Relaxed structures from a DFT study of SiHI2 adsorbed on Si-terminated TaSi2(10-12) precovered with 9.2 Cl per nm²

They can include metastable forms and reference structures, such as a clean host or a free molecule. Learned potentials proposed many of the starting structures, and made any amorphous part.

A slab (Cl14HI2Si61Ta27), relaxed in rev-vdW-DF2 with the first 45 atoms held:
105
Lattice="14.3049 0 0 -4.6427 10.6756 0 0 0 25" pbc="T T F"
Si 10.787 1.638 6
Si 6.519 2.264 6.038
Si -0.298 5.197 6
Si 9.74 5.822 6.038
Si 2.923 8.755 6
Si -1.344 9.381 6.038
Si 13.721 0.529 6.488
Si 2.636 4.087 6.488
Si 5.857 7.646 6.488
Ta 8.317 0.564 6.88
Si 4.068 1.101 6.86
Ta 11.538 4.123 6.88
Si 7.289 4.66 6.86
Ta 0.454 7.681 6.88
Si 10.509 8.218 6.86
Ta 0.257 3.004 7.31
Ta 3.478 6.563 7.31
Ta 6.698 10.121 7.31
Ta 1.67 0.107 7.74
Ta 4.891 3.665 7.74
Ta 8.112 7.224 7.74
Si 9.069 3.049 7.759
Si -2.015 6.607 7.759
Si 1.205 10.166 7.759
Si 12.182 1.921 8.132
Si 1.098 5.48 8.132
Si 4.319 9.038 8.132
Si 6.761 2.045 8.581
Si 2.493 2.671 8.62
Si 9.981 5.604 8.581
Si 5.714 6.229 8.62
Si -1.103 9.162 8.581
Si 8.935 9.788 8.62
Si 9.695 0.936 9.069
Si -1.389 4.494 9.069
Si 1.831 8.053 9.069
Si 0.042 1.508 9.442
Si 3.263 5.067 9.442
Si 6.483 8.625 9.442
Ta 4.291 0.971 9.461
Ta 7.512 4.53 9.461
Ta 10.733 8.088 9.461
Ta 10.536 3.411 9.891
Ta -0.548 6.97 9.891
Ta 2.672 10.528 9.891
Ta 11.946 0.519 10.305
Si 5.054 3.446 10.315
Ta 0.866 4.07 10.312
Si 8.271 7.018 10.313
Ta 4.088 7.615 10.316
Si -2.761 10.58 10.352
Si 8.187 2.314 10.668
Si 11.352 5.876 10.677
Si 0.315 9.428 10.68
Si 4.91 10.216 11.134
Si 2.712 2.425 11.247
Si 1.702 6.664 11.168
Si 9.112 9.583 11.22
Si 12.801 3.064 11.308
Si 5.89 5.994 11.276
Si -2.201 8.443 11.645
Si 8.894 4.941 11.696
Si 5.672 1.348 11.758
Ta 6.729 8.56 11.928
Ta 0.36 1.439 12.037
Ta 3.462 4.923 12.009
Si -0.864 5.452 12.032
Si 10.368 1.973 12.135
Si 2.465 9.001 12.123
Ta 6.583 3.763 12.39
Ta 9.783 7.364 12.376
Ta 3.416 0.109 12.538
Ta 7.997 0.894 12.786
Ta 11.102 4.453 12.829
Ta 0.01 8.061 12.835
Si 4.456 7.857 12.871
Si 11.926 0.328 12.975
Si -3.703 9.888 13.095
Si 4.258 2.847 13.209
Si 1.161 5.547 13.188
Si 7.415 6.405 13.252
Si 8.819 3.246 13.591
Si 1.407 3.302 13.604
Si -2.232 6.697 13.674
Si 1.275 10.29 13.723
Si 5.213 9.93 13.788
Cl 4.06 6.209 14.202
Si 13.453 1.462 14.33
Cl -1.419 9.223 14.623
Cl 3.56 1.473 14.741
Cl 12.482 3.413 14.748
Cl 9.632 8.665 14.664
Cl 5.848 3.599 14.83
Cl 1.045 6.906 14.922
Cl 9.666 4.619 15.04
Cl 8.496 1.694 15.223
Cl 7.13 6.569 15.332
Cl 1.418 3.518 15.751
Cl -2.16 6.516 15.796
Cl 5.376 9.504 15.837
Cl 1.459 10.135 15.815
Si 13.439 0.598 16.572
H 8.071 9.979 16.612
I 1.369 0.124 17.508
I 12.208 2.109 18.066

A slab (Cl14HI2Si61Ta27), relaxed in rev-vdW-DF2 with the first 45 atoms held:
105
Lattice="14.3049 0 0 -4.6427 10.6756 0 0 0 25" pbc="T T F"
Si 10.787 1.638 6
Si 6.519 2.264 6.038
Si -0.298 5.197 6
Si 9.74 5.822 6.038
Si 2.923 8.755 6
Si -1.344 9.381 6.038
Si 13.721 0.529 6.488
Si 2.636 4.087 6.488
Si 5.857 7.646 6.488
Ta 8.317 0.564 6.88
Si 4.068 1.101 6.86
Ta 11.538 4.123 6.88
Si 7.289 4.66 6.86
Ta 0.454 7.681 6.88
Si 10.509 8.218 6.86
Ta 0.257 3.004 7.31
Ta 3.478 6.563 7.31
Ta 6.698 10.121 7.31
Ta 1.67 0.107 7.74
Ta 4.891 3.665 7.74
Ta 8.112 7.224 7.74
Si 9.069 3.049 7.759
Si -2.015 6.607 7.759
Si 1.205 10.166 7.759
Si 12.182 1.921 8.132
Si 1.098 5.48 8.132
Si 4.319 9.038 8.132
Si 6.761 2.045 8.581
Si 2.493 2.671 8.62
Si 9.981 5.604 8.581
Si 5.714 6.229 8.62
Si -1.103 9.162 8.581
Si 8.935 9.788 8.62
Si 9.695 0.936 9.069
Si -1.389 4.494 9.069
Si 1.831 8.053 9.069
Si 0.042 1.508 9.442
Si 3.263 5.067 9.442
Si 6.483 8.625 9.442
Ta 4.291 0.971 9.461
Ta 7.512 4.53 9.461
Ta 10.733 8.088 9.461
Ta 10.536 3.411 9.891
Ta -0.548 6.97 9.891
Ta 2.672 10.528 9.891
Ta 11.947 0.527 10.338
Si 5.053 3.44 10.297
Ta 0.86 4.067 10.303
Si 8.253 7.032 10.323
Ta 4.086 7.601 10.309
Si -2.792 10.568 10.336
Si 8.118 2.317 10.661
Si 11.352 5.867 10.692
Si 0.309 9.435 10.692
Si 2.721 2.44 11.106
Si 12.854 3.158 11.241
Si 5.915 5.991 11.238
Si 1.708 6.643 11.196
Si 4.926 10.216 11.226
Si 9.121 9.599 11.259
Si 5.689 1.338 11.681
Si 8.913 4.935 11.723
Si -2.214 8.498 11.769
Ta 0.389 1.43 12.043
Ta 3.5 4.88 11.974
Si -0.827 5.486 12.028
Ta 6.705 8.502 11.953
Si 10.145 1.991 12.073
Si 2.451 9.014 12.17
Ta 6.537 3.774 12.398
Ta 9.752 7.359 12.384
Ta 3.373 0.228 12.452
Ta 7.917 0.903 12.828
Si 4.409 7.712 12.849
Ta 0.063 7.976 12.796
Si 12.215 1.487 12.889
Ta 11.175 4.404 12.873
Si 4.174 2.646 13.18
Si 1.186 5.322 13.161
Si 7.385 6.326 13.273
Si -3.667 9.945 13.262
Si 1.842 3.076 13.609
Si -2.268 6.746 13.624
Si 8.703 3.258 13.652
Si 1.038 10.294 13.702
Si 4.604 9.719 14.027
Cl 4.083 6.045 14.203
Cl 6.842 9.81 14.188
Si -0.459 1.766 14.485
Cl 9.567 8.567 14.666
Cl 5.524 3.246 14.812
Cl -1.323 3.87 14.84
Cl -2.076 10.31 14.835
Cl 1.069 6.883 14.863
Cl 9.863 4.394 15.099
Cl 8.235 1.688 15.3
Cl 7.171 6.38 15.377
Cl -2.12 7.002 15.72
Cl 2.055 3.156 15.764
Cl 0.999 10.301 15.806
Cl 4.262 9.021 15.974
Si 13.615 1.382 16.845
I 11.241 1.107 17.39
H -0.257 2.664 17.458
I -4.027 10.267 17.89

A slab (Cl14Si60Ta27), relaxed in rev-vdW-DF2 with the first 45 atoms held:
101
Lattice="14.3049 0 0 -4.6427 10.6756 0 0 0 25" pbc="T T F"
Si 10.787 1.638 6
Si 6.519 2.264 6.038
Si -0.298 5.197 6
Si 9.74 5.822 6.038
Si 2.923 8.755 6
Si -1.344 9.381 6.038
Si 13.721 0.529 6.488
Si 2.636 4.087 6.488
Si 5.857 7.646 6.488
Ta 8.317 0.564 6.88
Si 4.068 1.101 6.86
Ta 11.538 4.123 6.88
Si 7.289 4.66 6.86
Ta 0.454 7.681 6.88
Si 10.509 8.218 6.86
Ta 0.257 3.004 7.31
Ta 3.478 6.563 7.31
Ta 6.698 10.121 7.31
Ta 1.67 0.107 7.74
Ta 4.891 3.665 7.74
Ta 8.112 7.224 7.74
Si 9.069 3.049 7.759
Si -2.015 6.607 7.759
Si 1.205 10.166 7.759
Si 12.182 1.921 8.132
Si 1.098 5.48 8.132
Si 4.319 9.038 8.132
Si 6.761 2.045 8.581
Si 2.493 2.671 8.62
Si 9.981 5.604 8.581
Si 5.714 6.229 8.62
Si -1.103 9.162 8.581
Si 8.935 9.788 8.62
Si 9.695 0.936 9.069
Si -1.389 4.494 9.069
Si 1.831 8.053 9.069
Si 0.042 1.508 9.442
Si 3.263 5.067 9.442
Si 6.483 8.625 9.442
Ta 4.291 0.971 9.461
Ta 7.512 4.53 9.461
Ta 10.733 8.088 9.461
Ta 10.536 3.411 9.891
Ta -0.548 6.97 9.891
Ta 2.672 10.528 9.891
Ta 11.963 0.522 10.293
Si 5.032 3.452 10.324
Ta 0.859 4.09 10.296
Si 8.269 7.011 10.312
Ta 4.095 7.63 10.309
Si -2.777 10.591 10.352
Si 8.179 2.312 10.672
Si 11.371 5.87 10.677
Si 0.307 9.442 10.689
Si 4.922 10.228 11.126
Si 1.681 6.666 11.223
Si 9.122 9.55 11.193
Si 2.623 2.457 11.299
Si 12.799 3.093 11.267
Si 5.905 6.018 11.269
Si -2.179 8.442 11.625
Si 8.899 4.92 11.688
Si 5.64 1.378 11.798
Ta 6.743 8.566 11.925
Ta 0.227 1.356 12.032
Ta 3.482 4.968 11.966
Si -0.802 5.465 12.05
Si 2.448 9.02 12.139
Si 10.368 1.96 12.168
Ta 6.579 3.77 12.379
Ta 9.79 7.337 12.381
Ta 3.364 0.154 12.54
Ta 7.99 0.877 12.782
Ta 11.111 4.453 12.832
Ta 0.009 8.06 12.833
Si 12.055 0.387 12.914
Si 4.463 7.959 12.893
Si -3.699 9.829 13.104
Si 4.197 2.891 13.214
Si 1.209 4.937 13.184
Si 7.4 6.387 13.242
Si 8.8 3.224 13.59
Si -2.205 6.705 13.671
Si 1.209 10.325 13.71
Si 5.35 10.055 13.781
Cl 4.023 6.271 14.144
Si 0.231 3.077 14.313
Si 13.727 0.72 14.571
Cl -1.441 9.28 14.634
Cl 3.144 1.645 14.685
Cl 9.61 8.514 14.684
Cl 5.745 3.473 14.813
Cl 12.426 3.467 14.822
Cl 0.988 6.726 14.781
Cl 9.666 4.612 15.03
Cl 8.453 1.694 15.237
Cl 7.068 6.493 15.318
Cl -2.172 6.567 15.793
Cl 5.648 9.646 15.815
Cl 1.357 10.248 15.801
Cl 0.909 3.306 16.292
